According to hybrid DFT (HSE06), Ta₅W(110) (space group P4/mmm) (9.2 Å film) has a WF of 4.94 eV.
At the DFT (PBEsol) level, NbCoNiAl(110) (space group F4̄3m) (8.3 Å film) shows a WF of 4.38 eV.
At the SCAN+rVV10 level, a (110) film of CrIr₄ (about 8 Å thick ({210} on the underlying cubic axes), with Co for the outermost Ir) (remark: doubtful) shows a WF of 4.80 eV.
According to DFT (r2SCAN), a (100) film of IrB (about 8 Å thick, with Rh for the outermost Ir) has a WF of 5.01 eV.